DFT results

## (0001) surface of ruthenium with every fcc hollow occupied by one hydrogen atom, Hf atom (in a molecule with no bond to the surface; bonded to 3 N and 5 C) of intact adsorbed HfCp(NMe2)3, coverage = 0.99/nm2
r2SCAN ΔSCF on r2SCAN+rVV10 geometries results
remark: not checked against measurements; at best metastable, as a reacted form is lower; less sure for a transition metal in a compound
initial-state part of the Hf 4f7/2 shift (relative to Hf bonded to 3 N and 5 C in gaseous HfCp(NMe2)3, after adding the adsorbate-free surface's work function): 0.89 eV